PET-OMat-S (machine-learned potential) gives La2NiAlO6 (R-3) a lowest optical phonon at the zone centre (negative if imaginary) of 78.09 cm⁻¹. RPBE gives an ultrathin sheet of germanium (Ge) a lowest optical phonon at the zone centre (negative if imaginary) of -143.2 cm⁻¹.